tetragonal TlAlCl4 (space group I4_1/a) was studied in r²SCAN, where its ρ equals 3.50 g cm⁻³, its E_compound − E_competing phases equals 12 meV per atom and its E_coh per atom equals 3.47 eV per atom.